Simulation summary

r2SCAN+D4 run on CdZn4O5 (I-4), (100) surface plane, 11.0 Å thick finished: computed band gap E_g = 1.1 eV
OFR2 run on SnAu2F8 (P-1) finished: computed band gap E_g = 1.6 eV
r2SCAN+D3(BJ) run on Hf2ZrTaSe8 (Pm) finished: computed band gap E_g = 0.0 eV
DFT-LDA run on Ni2SeTe2 (P-1), (001) surface plane, 14.9 Å thick finished: computed band gap E_g = 0.0 eV
hybrid DFT (HSE06) run on CoRh3Pt2Al8 (Cm) finished: computed band gap E_g = 0.0 eV
DFT (PBEsol) run on BaIrRh2In4 (R-3m), (10-10) surface plane, 5.2 Å thick finished: computed band gap E_g = 0.0 eV
hybrid DFT (HSE06) run on Ba4CaTe5, (11-20)-oriented slab, ~10 Å thick ({110} of the parent cubic lattice), outermost Ba replaced by Sr finished: computed band gap E_g = 2.3 eV
DFT (PBEsol) run on KNCO (R3m), (11-20) surface plane, 6.2 Å thick finished: computed band gap E_g = 4.2 eV
vdW-DF-C09 run on Rh4Co (I4/m), (110) surface plane, 12.5 Å thick finished: computed band gap E_g = 0.0 eV
hybrid DFT (HSE06) run on Mg2NiCoSb2 (Ibam) finished: computed band gap E_g = 0.0 eV
DFT (r2SCAN) run on Ti2ZnN (Cmcm), (001) surface plane, 4.1 Å thick finished: computed band gap E_g = 0.0 eV
DFT (PBEsol) run on AgMnSe2 (R3m), (11-20) surface plane, 5.5 Å thick (remark: not the ground state) finished: computed band gap E_g = 0.0 eV
hybrid DFT (HSE06) run on MgBeZnTe3 (P3m1), (11-20) surface plane, 10.6 Å thick finished: computed band gap E_g = 2.7 eV
SOGGA run on Mn2FeGa (Fm-3m), (110) surface plane, 4.1 Å thick finished: computed band gap E_g = 0.0 eV
HISS run on Ba2OHI (C2/m), (100) surface plane, 12.2 Å thick finished: computed band gap E_g = 4.4 eV
DFT (PBEsol) run on Cd4ZnSe2Te3 (R3m) finished: computed band gap E_g = 0.2 eV
hybrid DFT (HSE06) run on Y3AsS2 (P-3m1), (10-10) surface plane, 3.4 Å thick (remark: doubtful: the k-points may have missed a band edge, or a crossing of bands) finished: computed band gap E_g = 0.6 eV
DFT (r2SCAN) run on SrAu4CuGa2 (R-3m), (10-10) surface plane, 5.1 Å thick finished: computed band gap E_g = 0.0 eV
DFT (r2SCAN) run on K2NaSbO4 (I-4), (100) surface plane, 9.2 Å thick finished: computed band gap E_g = 3.2 eV
hybrid DFT (HSE06) run on Ca3SnO (P4/mmm) finished: computed band gap E_g = 0.4 eV
hybrid DFT (HSE06) run on Zr2InAl (Pmmm) finished: computed band gap E_g = 0.0 eV
DFT (PBEsol) run on BiSb3Se6 (P21/m) finished: computed band gap E_g = 0.3 eV
DFT (r2SCAN) run on TiIrZnGa (F-43m), (110) surface plane, 8.6 Å thick finished: computed band gap E_g = 0.0 eV
hybrid DFT (HSE06) run on CaIrP (I41md) finished: computed band gap E_g = 0.0 eV
r2SCAN+rVV10 run on Hf2TiSe4Te2 (Cm), freestanding sheet, 2-layer finished: computed band gap E_g = 0.0 eV
DFT (PBEsol) run on Mg2V3O8 (C2/m), (100) surface plane, 4.9 Å thick finished: computed band gap E_g = 0.0 eV
hybrid DFT (HSE06) run on ScInSe2 (R-3m) finished: computed band gap E_g = 0.6 eV
HISS run on Y3PdAl3Si2, (10-10) film, about 12 Å thick (on the ordered crystal's own axes), with Gd for the outermost Y finished: computed band gap E_g = 0.0 eV
r2SCAN+SOC run on CaCu2As2 (P-3m1) finished: computed band gap E_g = 0.0 eV
DFT (r2SCAN) run on Ga5N2P2Sb (R3m), (11-20) surface plane, 7.3 Å thick finished: computed band gap E_g = 0.3 eV
DFT (PBEsol) run on BaSn2Te3 (C2/c), (001) surface plane, 8.7 Å thick finished: computed band gap E_g = 1.0 eV
HISS run on La2Ni (C2/m) finished: computed band gap E_g = 0.0 eV